Calculated properties

At the r²SCAN on r²SCAN+rVV10 geometries level, a Cl atom (in Cl3OW; bonded to W, and to Ru of the surface; one of 2 alike) of reacted WOCl4 (split into Cl3OW (on O and Ru) and Cl (on Ru)) on Ru(0001)-p(2×2)-O (θ = 1/4, hcp sites) (0.99 nm⁻² coverage) (remark: other products may be lower) shows a Bader charge of Cl (ground state) of -0.50 e, a Bader charge of Cl (with the core hole, counting its charge) of 0.01 e, an adsorbate's gain of Bader electrons with the core hole (which overstates the charge transfer) of 0.67 and a range of the initial-state Cl 2p3/2 shifts over the like atoms (highest less lowest) of 0.06 eV.
According to r²SCAN on r²SCAN+rVV10 geometries, a Cl atom (bonded to Si) of intact adsorbed SiCl2 on adsorbate-free Rh(111) (1.01 nm⁻² coverage) (remark: at best metastable, as a reacted form is lower) has a Bader charge of Cl (ground state) of -0.73 e, a Bader charge of Cl (with the core hole, counting its charge) of -0.06 e and an adsorbate's gain of Bader electrons with the core hole (which overstates the charge transfer) of 0.81.
At the r²SCAN on r²SCAN+rVV10 geometries level, a Cl atom (bonded to Si of the surface) of reacted BCl3 (split into BCl2 (on Si) and Cl (on Si)) on bare Si(100), with buckled dimers (p(2×2)) (coverage 0.85 per nm²) (remark: other products may be lower) shows a Bader charge of Cl (ground state) of -0.76 e, a Bader charge of Cl (with the core hole, counting its charge) of -0.03 e and an adsorbate's gain of Bader electrons with the core hole (which overstates the charge transfer) of 0.21.
At the r²SCAN on r²SCAN+rVV10 geometries level, a Cl atom (in Cl3Ti; bonded to Ti, and to Si of the surface; one of 2 alike) of reacted TiCl4 (split into Cl3Ti (on Ni and Si) and Cl (on Si)) on bare NiSi (010) substrate (Pnma axes, b < a, c) (0.89 nm⁻² coverage) (remark: the thin slab distorts; the surface is metastable, as it has a lower form; other products may be lower) shows a Bader charge of Cl (ground state) of -0.72 e, a Bader charge of Cl (with the core hole, counting its charge) of -0.09 e, an adsorbate's gain of Bader electrons with the core hole (which overstates the charge transfer) of 0.56 and a range of the initial-state Cl 2p3/2 shifts over the like atoms (highest less lowest) of 0.17 eV.
At the r²SCAN on r²SCAN+rVV10 geometries level, a Cl atom (in AlCl; bonded to Al) of the adsorbed product of the step O-H* + O-AlMeCl* → (O)2AlCl* + CH4 (earlier: AlMe2Cl monomer binds at O-H and loses Me as CH4) on hydroxylated α-Al2O3(0001), with 15.3 bridging OH per nm² (coverage 0.73 per nm²) (remark: the product may have lower forms) shows a Bader charge of Cl (ground state) of -0.84 e, a Bader charge of Cl (with the core hole, counting its charge) of 0.03 e and an adsorbate's gain of Bader electrons with the core hole (which overstates the charge transfer) of 0.13.
According to r²SCAN on r²SCAN+rVV10 geometries, a Cl atom (bonded to Si of the surface) of reacted SiMe3Cl (split into C3H8Si (on N and Si), H (on N) and Cl (on Si)) on clean β-Si3N4(0001) surface (0.67 nm⁻² coverage) (remark: the surface is metastable, as it has a lower form; other products may be lower) has a Bader charge of Cl (ground state) of -0.75 e, a Bader charge of Cl (with the core hole, counting its charge) of 0.01 e and an adsorbate's gain of Bader electrons with the core hole (which overstates the charge transfer) of 0.21.
According to r²SCAN on r²SCAN+rVV10 geometries, a Cl atom (in ClF; bonded to F, and to O of the surface) of reacted ClF3 (split into ClFO (with O from the slab, with no bond to the surface) and 2 × F (on Si)) on dehydrated a-SiO2 surface carrying free OH groups (1.4 per nm²) alongside strained, exposed Si atoms (0.69 nm⁻² coverage) (remark: one small patch, and a learned potential made the glass; the surface is metastable, as it has a lower form; other products may be lower) has a Bader charge of Cl (ground state) of 1.21 e.
According to r²SCAN on r²SCAN+rVV10 geometries, a Cl atom (bonded to Ta) of intact adsorbed TaCl5 on adsorbate-free Mo(110) (0.89 nm⁻² coverage) (remark: at best metastable, as a reacted form is lower) has a Bader charge of Cl (ground state) of -0.60 e.
According to r²SCAN on r²SCAN+rVV10 geometries, a Cl atom (bonded to 3 Ir of the surface) of adsorbed atomic Cl on adsorbate-free Ir(111) (0.98 nm⁻² coverage) has a Bader charge of Cl (ground state) of -0.35 e, a Bader charge of Cl (with the core hole, counting its charge) of 0.01 e and an adsorbate's gain of Bader electrons with the core hole (which overstates the charge transfer) of 0.64.
According to r²SCAN on r²SCAN+rVV10 geometries, a Cl atom (bonded to Si) of intact adsorbed SiH2Cl2 on non-crystalline InGaZnO4 carrying 6.9 OH per nm² of surface (0.86 nm⁻² coverage) (remark: one small patch, and a learned potential made the glass; the surface is metastable, as it has a lower form; at best metastable, as a reacted form is lower) has a Bader charge of Cl (ground state) of -0.76 e, a Bader charge of Cl (with the core hole, counting its charge) of -0.03 e and an adsorbate's gain of Bader electrons with the core hole (which overstates the charge transfer) of 0.14.
At the r²SCAN on r²SCAN+rVV10 geometries level, a Cl atom (in Cl3Hf; bonded to Hf, and to Ge of the surface) of the adsorbed product of the step HfCl4 → HfCl3* + Cl* on p(2×2) asymmetric-dimer reconstruction of clean Ge(100) (0.78 nm⁻² coverage) (remark: the product may have lower forms) shows a Bader charge of Cl (ground state) of -0.61 e, a Bader charge of Cl (with the core hole, counting its charge) of 0.01 e and an adsorbate's gain of Bader electrons with the core hole (which overstates the charge transfer) of 0.37.
At the r²SCAN on r²SCAN+rVV10 geometries level, a Cl atom (bonded to 3 Cu of the surface; one of 2 alike) of reacted GeCl2 (split into Ge (on Cu) and 2 × Cl (on Cu)) on adsorbate-free Cu(111) (1.14 nm⁻² coverage) (remark: other products may be lower) shows a Bader charge of Cl (ground state) of -0.53 e, a Bader charge of Cl (with the core hole, counting its charge) of -0.02 e and an adsorbate's gain of Bader electrons with the core hole (which overstates the charge transfer) of 0.57.